Calculated properties

bare Ru(0001) slab, reaction Ru(EtCp)2 → C14H17Ru* + H* (by C-H scission; Ru(EtCp)2 = bis(ethylcyclopentadienyl)ruthenium) at a full inhibitor layer of acetylacetone (enol) (bound by Hacac → C5H7O2* + ½ H2; 2.5 per nm²), 1.57 nm² supercell
functional: optB88-vdW//r²SCAN+rVV10
remark: not checked against measurements; the inhibitors move aside, over an unknown barrier
ΔE, separated reactants → adsorbed products: -0.53 eV

α-Al2O3 (space group #167), chlorine-on-oxygen substitution, N_defect = 1e20 cm^-3, charge state +1, free-carrier scattering omitted
functional: r²SCAN + T-matrix and Boltzmann transport
remark: this method missed its lab check on dopants that give free carriers; the defect's scattering is probably a little low
mean phonon-defect scattering rate τ⁻¹ at a frequency of 2 THz: 0.28 ns⁻¹
mean phonon-defect scattering rate τ⁻¹ at a frequency of 3 THz: 1.6 ns⁻¹
mean phonon-defect scattering rate τ⁻¹ at a frequency of 4 THz: 6.2 ns⁻¹
mean phonon-defect scattering rate τ⁻¹ at a frequency of 6 THz: 110 ns⁻¹
mean phonon-defect scattering rate τ⁻¹ at a frequency of 8 THz: 130 ns⁻¹
mean phonon-defect scattering rate τ⁻¹ at a frequency of 12 THz: 140 ns⁻¹

Si(100)-(2×1), with one H on each dimer atom, reaction Si-H* + Hf(MeCp)2Me(OMe) → Si-Hf(MeCp)2(OMe)* + CH4 (Hf(MeCp)2Me(OMe) = methoxo(methyl)bis(methylcyclopentadienyl)hafnium), 1.18 nm² cell
functional: HSE06-D3(BJ)//r²SCAN+rVV10
remark: not checked against measurements
reaction energy between isolated reactants and isolated products: -1.37 eV

first transition state in the aqueous cleavage of the Si-Si bond of Si(OH)3-SiH3 (a cluster model of silicon) by F⁻, 3 further explicit waters, etchant at 1 mol/L, associative path; at this point: Si-F forms
functional: ωB97M-V/SMD//B3LYP-D4
bond order (Wiberg) of the Si–Si linkage to the departing fragment: 0.88
q_IAO(central Si): 1.55 e
IAO partial charge of the leaving silicon atom: 0.27 e
Wiberg bond order (WBO) of the forming silicon–fluorine bond: 0.24

monoclinic ZrO2, mercury-on-zirconium substitution, spin state with total moment 0 μB for defect charge +2 and 1 μB for defect charge +1
functional: DD-r²SCAN
remark: such values missed their lab check
vertical optical emission energy, conduction band to defect, charge +2 before capture: 3.94 eV

amorphous In-Ga-Zn-O (In:Ga:Zn = 1:1:2), Zn atom (bonded to 4 O at 1.91 to 2.09 Å), defect-free, melt-quenched sample 1
functional: r²SCAN with semicore states
remark: such values missed their lab check; a learned potential made the glass; the sign means little, as η is near 1
zinc-67 quadrupolar coupling C_Q: 17.2 MHz

gaseous In(SiH3), name: (silyl)indium
functional: CCSD(T)//ωB97X-D3(BJ)
remark: not checked against measurements
first vertical ionization energy: 7.49 eV
ionization energy (adiabatic): 7.19 eV
EA_vert: 0.66 eV
adiabatic electron affinity: 0.73 eV
VDE (anion): 0.76 eV

amorphous In-Ga-Zn-O (In:Ga:Zn = 1:3:2), O atom (bonded to 3 Ga and 1 Zn; 3.20 Å from the defect) at an O vacancy (charge 0; the missing O was bonded to 1 Ga and 3 Zn; nearest metals Zn at 1.4 Å, Ga at 1.6 Å, Zn at 2.0 Å, Zn at 2.0 Å and Ga at 3.1 Å)
functional: LAK on r²SCAN geometries
remark: such values missed their lab check; a learned potential made the glass
NQCC C_Q for ¹⁷O: -2.24 MHz